First-principles data

RhNiCu3Al5 in P4mm, -2% biaxial strain in the (100) plane / HSEsol / density of electronic states g(E) within roughly 0.2 eV on either side of the Fermi level 0.178 states/eV per atom / E_strained − E_unstrained 3.384 meV per atom / direction-averaged in-plane stress σip (positive for tension) -2.554 GPa
Ag4Co in Ibam, +1.5% uniaxial strain along [100], other dimensions held / HSE06 / calculated bandgap energy 0.00 eV
PtTaBr6 in C2/m / rev-vdW-DF2 / enthalpy of formation -0.78 eV per atom
SrNi3O4 in Cmmm / r²SCAN / density of electronic states g(E) within roughly 0.2 eV on either side of the Fermi level 0.444 states/eV per atom / spin polarization near the Fermi level -99.37 % / highest spin magnetic moment among all atomic sites 1.201 Bohr magnetons